Calculated properties

## polar o-ZrO2 with 6.25% of the cations replaced by Ga and 1.56% of the O sites left vacant as compensation, (001) thin film, 0% epitaxial strain, one Zr30Ga2O63 SQS supercell, lowest unconstrained path found for ferroelectric switching of 32 f.u.
DFT (r2SCAN) results
remark: not checked against measurements
polarization reversal barrier: 20.4 meV per formula unit

## Be+Zr co-substituted AlN in the zinc blende structure (cation site fractions: Be 12.5%, Zr 12.5%), stress-free, Al36Be6Zr6N48 SQS supercell, one configuration
HSE06 on r2SCAN+rVV10 geometries results
remark: this method missed its lab check
theoretical bandgap energy (counting any defect levels): 3.55 eV

## Al8SbAs7 (F-43m), interstitial Ta, an ordered alloy
r2SCAN with HSE06 band edges results
remark: a lower state may be missing; spin-orbit coupling matters here, and is left out; less sure for a partly filled d or f shell
(+/2+) charge transition level above the VBM: 0.90 eV
(+/2+) charge transition level below the CBM: 0.76 eV
(0/+) charge transition level above the VBM: 1.37 eV
(0/+) charge transition level below the CBM: 0.28 eV

## the reaction AlH3(N(CH3)3)* → AlH2(N(CH3)3)* + H* on Al/Sc-terminated Al3Sc(111) precovered with 2.5 Me-amd per nm², 2.03 nm² cell, Me-amd: N,N'-dimethylacetamidinate
RPBE//rev-vdW-DF2 results
remark: the layer rearranges into a higher form than its reference, and a lower one may exist; it may split as it lands; the reactant is unbound in this method, so this means little
ETS − EIS, with the adsorbed reactant as initial state: 0.18 eV